Simulation summary

r²SCAN+rVV10 gives the band of the antisymmetric deformation of GeH3 bonded to Ge (2 modes per cell) at the reacting site before the step GeH3* → GeH* + H2(g) (at two bonded surface atoms (Ge-GeH3 and Ge-H)) on Si(110) surface with all other sites capped by H (slab model with a cell area of 1.3 nm²) (remark: not checked against measurements; this method's intensities are noisy on Si and Ge, and weak ones by twofold or more) an infrared intensity (per cell, field normal to the surface) of 1.6 km/mol.